Computed values

compound; symmetry; system; method; remark; result
monoclinic HfO2; P21/c; Sn on Hf's site next to Ta on Hf's site; HSE06 hybrid DFT; shallow levels aren't counted; highest stable charge 1 e
wurtzite GaN; -; Sc on the Ga site next to Be on the Ga site; HSE06 hybrid DFT; shallow levels aren't counted; "highest stable charge 0 e; lowest stable charge -1 e"
c-Si; -; substitutional P impurity next to a substitutional P impurity; HSE06 hybrid DFT; shallow levels aren't counted; "highest stable charge 2 e; lowest stable charge 0 e"
wurtzite AlN; P63mc; Mg on Al's site next to a vacancy of N; HSE06 hybrid DFT; shallow levels aren't counted; "highest stable charge 2 e; lowest stable charge -2 e"
4H-SiC; P6_3mc, #186; C self-interstitial next to a Si antisite on the C site; HSE06 hybrid DFT; "Si_C–C_i(+4) has rearranged away from the named sites; Si_C–C_i(+4) may not be converged; shallow levels aren't counted"; highest stable charge 4 e